Computed values

formula	case	method	remark	result
H-containing N_Si complex near the SiO2/Si(001) interface (model no. 2)	distance from interface 1 into the amorphous SiO2: 0.8 Å	r2SCAN meta-GGA	one site in one model; one charge is only metastable; includes a wider rearrangement of the stack; its rebonding leaves an atom further out short of a bond; its depth differs with its charge; the same calculation in HSE06 missed its lab check	thermodynamic charge-state transition energy (+2/+1) from the top of the silicon valence band -0.15 eV; thermodynamic charge-state transition energy (+2/0) from the top of the silicon valence band -0.73 eV; thermodynamic charge-state transition energy (+1/0) from the top of the silicon valence band -1.31 eV
interstitial H atom near the interface of a HfSiO4 layer on Si(001)	0.2 Å into the amorphous HfSiO4 from interface 1, the upper (001) face of Si against HfSiO4, bonded to 1 Hf + 1 Si at charge +1, bonded to 1 Si at charge -1	HISS	one site in one model; a metastable level in HSE06; its rebonding leaves an atom further out short of a bond; the same calculation in HSE06 missed its lab check	thermodynamic charge-state transition energy (0/-1) from the top of the silicon valence band 0.67 eV
silicon vacancy close to the Si(001)/Si4O5N2 interface	7.7 Å into the Si from interface 1, at a site bonded to 4 Si	HISS	one site in one model; the same calculation in HSE06 missed its lab check	thermodynamic charge-state transition energy (-1/-2) from the top of the silicon valence band 1.39 eV
interstitial O atom near the interface of a HfO2 layer on Si(001)	6.5 Å into the amorphous HfO2 from interface 1, the upper (001) face of Si against HfO2, bonded to 3 Hf + 1 O at charge 0, bonded to 3 Hf at charge -2	TASK	one site in one model; one charge is only metastable; includes a wider rearrangement of the stack; its depth differs with its charge; the same calculation in HSE06 missed its lab check	thermodynamic charge-state transition energy (0/-2) from the top of the silicon valence band -1.65 eV
a Si vacancy with added 3 H near the interface of Si2N2O on Si(001)	3.5 Å into the Si from interface 1	HSE06 hybrid DFT	one site in one model; an unsure charge correction; a broken-symmetry spin state; this method missed its lab check	thermodynamic charge-state transition energy (+2/+1) from the top of the silicon valence band 0.19 eV
interstitial H near the interfaces of the Si(001)/SiO2/Hf0.5Zr0.5O2 stack	d = 0.7 Å into a-SiO2 from the first SiO2/Hf0.5Zr0.5O2 interface (interface 2), 1×O in the +1 state, 1×Si in the -1 state	HSE06 hybrid DFT	one site in one model; includes a wider rearrangement of the stack; its depth differs with its charge; this method missed its lab check	thermodynamic charge-state transition energy (+1/-1) from the top of the silicon valence band 0.35 eV; Ec − E(+1/-1), Si 0.77 eV; +1/-1 trap level above the valence band edge of amorphous SiO2 3.88 eV; energy from the +1/-1 transition level up to the amorphous SiO2 CBM 3.59 eV; +1/-1 trap level above the valence band edge of amorphous Hf0.5Zr0.5O2 3.46 eV; energy from the +1/-1 transition level up to the amorphous Hf0.5Zr0.5O2 CBM 1.85 eV